{"formula": "tetragonal SrMnSbF", "sg": "P4/nmm, #129", "case": "+0.75% biaxial strain in the (001) plane", "xc": "PET-OMat-S (machine-learned potential)", "remark": "doubtful: it relaxed to a cell whose proportions differ from the given one's by over 8%", "strain energy [meV atom⁻¹]": 0.908, "average in-plane stress (σxx + σyy)/2 (tensile > 0) [GPa]": 0.787}
{"formula": "rhombohedral ZnSiS₃", "sg": "R3c, #161", "case": "+2% uniaxial strain along [0001]", "xc": "DFT (PBE)", "strain energy [meV atom⁻¹]": 2.216, "applied uniaxial stress (σ > 0 for tension) [GPa]": 2.225}
{"formula": "trigonal In₃GaSe₃S", "sg": "P3m1, #156", "case": "+2.4% biaxial strain in the (0001) plane, other dimensions held", "xc": "r2SCAN+rVV10", "strain energy [meV atom⁻¹]": 9.816, "average in-plane stress (σxx + σyy)/2 (tensile > 0) [GPa]": 2.271}
{"formula": "cubic BaSrTi₂O₆", "sg": "Fm-3m, #225", "case": "+1.5% biaxial strain in the (001) plane", "xc": "r2SCAN meta-GGA", "strain energy [meV atom⁻¹]": 5.744, "average in-plane stress (σxx + σyy)/2 (tensile > 0) [GPa]": 5.111}
{"formula": "TaNbMo₂Se₈", "case": "sheet, +1.5% uniaxial strain in its plane, at right angles to a shortest lattice vector", "xc": "GFN1-xTB (tight binding)", "strain energy [meV atom⁻¹]": 1.522, "uniaxial stress as force per unit width (positive for tension) [N/m]": 1.004}
{"formula": "Ba2TiSnO6", "sg": "Amm2", "case": "+2.4% uniaxial strain along [001], other dimensions held", "xc": "PBEsol+U", "strain energy [meV atom⁻¹]": 5.423, "applied uniaxial stress (σ > 0 for tension) [GPa]": 5.143}
{"formula": "B3 AlP", "case": "+2.4% biaxial strain in the (110) plane, other dimensions held", "xc": "SevenNet-l3i5+D3(BJ) (machine-learned potential)", "strain energy [meV atom⁻¹]": 15.20, "average in-plane stress (σxx + σyy)/2 (tensile > 0) [GPa]": 4.745}
{"formula": "B20 FeSi", "case": "+1.6% uniaxial strain along [001]", "xc": "CHGNet 0.3.0 (machine-learned potential)", "strain energy [meV atom⁻¹]": 0.450, "applied uniaxial stress (σ > 0 for tension) [GPa]": 0.872}
{"formula": "Si3Ge3N8", "sg": "Pm", "case": "+1.5% shear strain between [100] and [010]", "xc": "MACE-MPA-0+D3(BJ) (machine-learned potential)", "strain energy [meV atom⁻¹]": 0.589, "τ [GPa]": 1.104}
{"formula": "Ba2CaTi3O9", "sg": "Cmmm", "case": "+3.6% shear strain between [001] and [100]", "xc": "r2SCAN meta-GGA", "strain energy [meV atom⁻¹]": 6.069, "τ [GPa]": 4.391}
{"formula": "HfZrO4", "sg": "P-4m2", "case": "+0.75% biaxial strain in the (001) plane", "xc": "DFT (PBE)", "strain energy [meV atom⁻¹]": 2.195, "average in-plane stress (σxx + σyy)/2 (tensile > 0) [GPa]": 4.112}
{"formula": "TaW6", "sg": "Fmmm", "case": "+1% biaxial strain in the (010) plane", "xc": "EAM (force field)", "strain energy [meV atom⁻¹]": 5.055, "average in-plane stress (σxx + σyy)/2 (tensile > 0) [GPa]": 4.930}
{"formula": "monoclinic Ag₄Cu₅Sn₂Sb", "sg": "Cm, #8", "case": "-3% biaxial strain in the (001) plane", "xc": "PET-MAD-S 1.6 (machine-learned potential)", "remark": "doubtful: it relaxed to a cell whose proportions differ from the given one's by over 8%", "strain energy [meV atom⁻¹]": 6.115, "average in-plane stress (σxx + σyy)/2 (tensile > 0) [GPa]": -1.944}
{"formula": "trigonal Co₂Cu", "sg": "P-3m1, #164", "case": "+3% biaxial strain in the (0001) plane", "xc": "MEAM (force field)", "strain energy [meV atom⁻¹]": 18.06, "average in-plane stress (σxx + σyy)/2 (tensile > 0) [GPa]": 7.923}
{"formula": "rhombohedral Bi₃Se₄", "sg": "R-3m, #166", "case": "+0.8% uniaxial strain along [1-100]", "xc": "r2SCAN+rVV10", "remark": "doubtful", "strain energy [meV atom⁻¹]": -0.023}
{"formula": "orthorhombic Na₂O", "sg": "Pnma, #62", "case": "+3% uniaxial strain along [100]", "xc": "PET-OMAD-S (machine-learned potential)", "strain energy [meV atom⁻¹]": 2.831, "applied uniaxial stress (σ > 0 for tension) [GPa]": 2.265}
{"formula": "trigonal La₂YLuO₆", "sg": "P3m1, #156", "case": "-2.25% biaxial strain in the (0001) plane, other dimensions held", "xc": "MACE-MPA-0 (machine-learned potential)", "strain energy [meV atom⁻¹]": 16.07, "average in-plane stress (σxx + σyy)/2 (tensile > 0) [GPa]": -8.101}
{"formula": "rhombohedral Sc₃In₂N₅", "sg": "R-3m, #166", "case": "-2.4% uniaxial strain along [0001]", "xc": "PET-OMat-S+D3(BJ) (machine-learned potential)", "strain energy [meV atom⁻¹]": 6.441, "applied uniaxial stress (σ > 0 for tension) [GPa]": -7.372}
{"formula": "monoclinic In₃GaN₄", "sg": "Pm, #6", "case": "+1.5% shear strain between [001] and [010]", "xc": "GFN1-xTB (tight binding)", "strain energy [meV atom⁻¹]": 0.407, "τ [GPa]": 0.536}
{"formula": "NaCl-type BaSe", "case": "+1.6% biaxial strain in the (001) plane", "xc": "rev-vdW-DF2", "strain energy [meV atom⁻¹]": 5.452, "average in-plane stress (σxx + σyy)/2 (tensile > 0) [GPa]": 1.433}
{"formula": "trigonal Sc₂InN₃", "sg": "P-3m1, #164", "case": "+1% biaxial strain in the (0001) plane", "xc": "DFT-LDA", "strain energy [meV atom⁻¹]": 3.324, "average in-plane stress (σxx + σyy)/2 (tensile > 0) [GPa]": 4.675}
{"formula": "monoclinic CdZn₅O₆", "sg": "Cm, #8", "case": "-1.2% biaxial strain in the (100) plane", "xc": "DFT-LDA", "remark": "doubtful", "strain energy [meV atom⁻¹]": 2.541}
{"formula": "trigonal MgZn₅O₆", "sg": "P3m1, #156", "case": "+1% biaxial strain in the (0001) plane", "xc": "PET-OMat-S (machine-learned potential)", "strain energy [meV atom⁻¹]": 1.612, "average in-plane stress (σxx + σyy)/2 (tensile > 0) [GPa]": 2.096}
{"formula": "monoclinic Pb₆OTe₅", "sg": "C2/m, #12", "case": "-2.4% biaxial strain in the (001) plane", "xc": "GFN1-xTB (tight binding)", "strain energy [meV atom⁻¹]": 16.91, "average in-plane stress (σxx + σyy)/2 (tensile > 0) [GPa]": -4.156}
{"formula": "tetragonal TaO₂F", "sg": "P4/mmm, #123", "case": "+0.75% uniaxial strain along [110]", "xc": "PET-OMAD-S (machine-learned potential)", "strain energy [meV atom⁻¹]": 0.525, "applied uniaxial stress (σ > 0 for tension) [GPa]": 1.492}
{"formula": "In3Al2As2Sb3", "sg": "Imm2", "case": "-0.75% biaxial strain in the (001) plane", "xc": "DFT (PBE)", "strain energy [meV atom⁻¹]": 0.770, "average in-plane stress (σxx + σyy)/2 (tensile > 0) [GPa]": -0.529}
{"formula": "2H-ZnS", "case": "-2% uniaxial strain along [11-20]", "xc": "SevenNet-0+D3(BJ) (machine-learned potential)", "strain energy [meV atom⁻¹]": 2.032, "applied uniaxial stress (σ > 0 for tension) [GPa]": -1.669}
{"formula": "perovskite KNiF3", "sg": "Pm-3m", "case": "-0.8% biaxial strain in the (001) plane", "xc": "DFT (PBEsol)", "remark": "doubtful", "strain energy [meV atom⁻¹]": 1.217, "average in-plane stress (σxx + σyy)/2 (tensile > 0) [GPa]": -1.452}
{"formula": "rhombohedral CdHgTe₂", "sg": "R3m, #160", "case": "-1.5% uniaxial strain along [1-100], other dimensions held", "xc": "DFT (PBEsol)", "strain energy [meV atom⁻¹]": 1.715, "applied uniaxial stress (σ > 0 for tension) [GPa]": -0.983}
{"formula": "rhombohedral Cd₂AsCl", "sg": "R3m, #160", "case": "-2.4% biaxial strain in the (0001) plane", "xc": "CHGNet 0.3.0+D3(BJ) (machine-learned potential)", "remark": "doubtful: it relaxed to a cell whose proportions differ from the given one's by over 8%", "strain energy [meV atom⁻¹]": 6.828, "average in-plane stress (σxx + σyy)/2 (tensile > 0) [GPa]": -1.661}
{"formula": "monoclinic Ga₄Al₂P₃As₃", "sg": "Cm, #8", "case": "+3% uniaxial strain along [010]", "xc": "GFN1-xTB (tight binding)", "strain energy [meV atom⁻¹]": 5.442, "applied uniaxial stress (σ > 0 for tension) [GPa]": 2.533}
{"formula": "cubic KZnF₃", "case": "-1.5% uniaxial strain along [001]", "xc": "DFT (PBE)", "strain energy [meV atom⁻¹]": 1.186, "applied uniaxial stress (σ > 0 for tension) [GPa]": -1.500}